First-principles data

r2SCAN+SOC gives Ba3Mg2ZnCu6 [C2/m] a density of states within about 0.4 eV of the Fermi level of 0.496 states/eV per atom.

LDA predicts that hexagonal TaNb₂N₃ [P6₃/mmc, hexagonal] has a density of states within about 0.4 eV of the Fermi level of 0.209 states/eV per atom.

LDA predicts that trigonal GeSn₂ [P3m1, trigonal] (+4.5% strain along [0001], no Poisson relaxation) has a density of states within about 0.4 eV of the Fermi level of 0.165 states/eV per atom.

HSE06 predicts that monoclinic CoPd₃Ni₈ [C2/m, monoclinic] has a density of states within about 0.4 eV of the Fermi level of 0.227 states/eV per atom, a spin polarisation near the Fermi level of -5.63 % and a largest spin moment on one atom of 2.287 μB.

HSEsol predicts that monoclinic V₅Co [P2/m, monoclinic] has a density of states within about 0.4 eV of the Fermi level of 0.623 states/eV per atom.

PBEsol gives CuBiTiS4 [Imma] a density of states within about 0.4 eV of the Fermi level of 0.188 states/eV per atom, a shear modulus (Hill average) of 34.71 GPa, a Young's modulus (Hill average) of 90.77 GPa, a Poisson's ratio (Hill average) of 0.307, a longitudinal speed of sound in a polycrystal of 4.862 km/s and a transverse speed of sound in a polycrystal of 2.563 km/s.

vdW-DF3-opt2 gives orthorhombic SrMg [Pmma, orthorhombic] a density of states within about 0.4 eV of the Fermi level of 0.885 states/eV per atom.

HSE06 gives orthorhombic La₂NiRhGe₆ [Amm2, orthorhombic] a density of states within about 0.4 eV of the Fermi level of 0.264 states/eV per atom, a shear modulus (Hill average) of 52.02 GPa, a Young's modulus (Hill average) of 133.8 GPa, a highest zone-centre vibration of the computed cell of 263.0 cm⁻¹, a Poisson's ratio (Hill average) of 0.286 and a longitudinal speed of sound in a polycrystal of 4.781 km/s.

HSE06 gives orthorhombic Ti₂BC [Amm2, orthorhombic] a density of states within about 0.4 eV of the Fermi level of 0.266 states/eV per atom and a highest zone-centre vibration of the computed cell of 712.4 cm⁻¹.

r²SCAN gives orthorhombic Ti₅AlMo₃Ni₃ [Cmm2, orthorhombic] a density of states within about 0.4 eV of the Fermi level of 0.844 states/eV per atom and a highest zone-centre vibration of the computed cell of 322.7 cm⁻¹.

HSE06 predicts that PtGe [Imm2] has a density of states within about 0.4 eV of the Fermi level of 0.334 states/eV per atom.

HSE06 predicts that monoclinic Ca₂ZnNi₂ [C2/m, monoclinic] has a density of states within about 0.4 eV of the Fermi level of 0.370 states/eV per atom.